At the r²SCAN on HSE06 geometries level, the point defect Re_C in C in Fd-3m, no. 227 (charge 0, spin 1/2, about D2d symmetry, nucleus: C with 4 C at 1.51 to 1.56 Å, 2.58 Å from the atom with the most spin, mean of 4 alike) (remark: in a test radical the isotropic part was over 25% off the all-electron value) shows an A_iso(¹³C) of 48.5 MHz and an anisotropic ¹³C HFC A_aniso (A∥ = A_iso + 2A_aniso) of 3.24 MHz.
At the HSE06 level, interstitial O in the SiO2/Si(111) interface region (z = 5.6 Å into a-SiO2 (z = 0 at interface 2), nearest bonded atoms 2 Si at q = 0 and 2 Si at q = -2) (remark: one site in one model; the defect moves or rebonds away from this site; its depth differs with its charge; this method missed its lab check) shows an effective Hubbard correlation energy U of the defect at charge -1 of -0.41 eV.
At the r2SCAN level, Y-doped GaAs (F-43m, 6.9×10²⁰ cm⁻³, 3.12% of Ga sites substituted) (ordered array of charge-neutral dopants, undoped r2SCAN cell parameters, dopant point group -43m) (remark: not checked against measurements) shows a mean nearest-neighbour distance of yttrium of 2.706 Å, a shift of Y away from its nominal lattice site of 0.00 Å and a mean radius R1 of the replaced atom's first coordination shell in the dopant-free host of 2.454 Å.
According to r2SCAN, interstitial N2 in a-InGaZnO with In:Ga:Zn = 5:1:3 (remark: a learned potential made the glass; not checked against measurements; a lower hop is often missed; one hop doesn't show how mobile it is) has a SD of the minimum one-step N2 hopping barrier across sites bordering voids (charge state 0) of 0.78 eV.
At the r²SCAN+rVV10//rev-vdW-DF2 level, decomposition of adsorbed Mo(CH2CHCHCH2)3 to adsorbed Mo(CH2CHCHCH2)2 and adsorbed CH2CHCHCH2 on Mo(110) with 11.4 preadsorbed O atoms per nm² (A = 1.75 nm²) (remark: the same calculation in rev-vdW-DF2 missed its lab check on clean surfaces' barriers; the layer has a lower arrangement that the search missed; the barrier may be far too high, as the path may not begin at the reactant's lowest pose; the layer rearranges into a higher form than its reference, and a lower one may exist; any barrier to entering the layer is left out; only an estimate, as no saddle converged) shows a transition-state level on the energy profile, with the gas-phase reactant as zero of -0.49 eV.
According to r2SCAN, a single H substituting for one O in amorphous In–Si oxide of composition In:Si = 14:1 (remark: a learned potential made the glass; not checked against measurements; leaves out levels buried in the valence band; some of its traps are shallow in r2SCAN, and may ionise in a larger cell) has a scatter (standard deviation) over sites of the occupied Kohn-Sham defect level, q = -1 of 0.26 eV.
According to harmonic transition-state theory on RPBE//rev-vdW-DF2, the reaction WO2Cl2* → WO2Cl* + Cl* on Si-terminated tetragonal WSi2(112) precovered with 5.6 I per nm² (1.24 nm² cell) (remark: the saddle has no imaginary mode on a rigid slab; the surface itself rearranges; counts from the reactant's rearranged layer; the top may be too high, as its layer is in a higher form than the reactant's; may include a further rebuilding of the surface; may be too fast, as any rise to the separated fragments isn't counted) has a log10 of the reactive sticking probability at 300 °C, assuming no blocking by the layer of -24.5.
At the r²SCAN on HSE06 geometries level, the point defect Cr_B in c-BN (charge +1, spin 1, about Td symmetry, nucleus: Cr with 4 N at 1.77 Å, part of the defect and with the most spin) (remark: transition-metal guests' couplings missed their lab check; the orbital term is left out, and may be large; in a test radical the isotropic part was over 25% off the all-electron value) shows an anisotropic hyperfine constant b of ⁵³Cr (A∥ = a + 2b) of 0.00 MHz.
At the RPBE level, N diffusion along the coincidence interface of Rh(111) with Si-terminated 3C-SiC(111) (matched at 4:3 surface cells, rotated by 30°, SiC strained by 0.7% and 0.7%) (remark: the same calculation in r2SCAN missed its lab check; an idealized interface) shows a diffusion barrier of interstitial N along [-101] of 1.58 eV and a diffusion barrier of interstitial N along [1-21] of 1.58 eV.
According to PBEsol on rescaled r²SCAN geometries, an extra Ar atom in amorphous TaN (in one cell, at the most stable site, with nearby atoms N 2.54, Ta 2.62, N 2.71, Ta 2.77, N 2.79, N 2.80, Ta 2.85, N 2.91, Ta 3.34 Å away, without zero-point energy) (remark: not checked against measurements; a most stable site has a host atom moved to another place, and a lower one may have been missed; a learned potential made the glass) has an incorporation energy at the most stable site per atom, relative to Ar gas of 3.16 eV.
According to HSE06, Si on La's site next to Sr on La's site in hexagonal La2O3 in P-3m1 (in its lowest form at each charge) (remark: its two charges lie on unlike sites or axes; not checked against measurements) has a charge-state transition level (2-/0) referenced to the VBM of 4.83 eV, a pressure derivative of the (0/-2) level position above the valence-band maximum of 35 meV/GPa and a linear pressure coefficient of E_CBM − ε(0/-2) of -29 meV/GPa.
According to r2SCAN, zinc-blende SiC (3C, F-43m) with 6.25% Tl substitution on the C sublattice (3.0×10²¹ dopants/cm³) (neutral dopants arranged periodically, fixed undoped r2SCAN cell, without spin-orbit interaction) (remark: not checked against measurements; the valence band edge is ill-defined) has a computed mean energy of the lowest majority-spin impurity band in the gap above the valence band edge of 1.12 eV, a computed lower edge of the lowest majority-spin in-gap impurity band relative to the VBM of 0.89 eV, a computed top of the lowest majority-spin impurity band in the gap above the valence band edge of 1.66 eV, a filling of the lowest majority-spin dopant-induced band inside the gap of 100 %, a Tl-projected weight of the lowest spin-majority gap impurity band of 29 % and a Tl-neighbor weight of the lowest impurity band in the majority-spin gap of 26 %.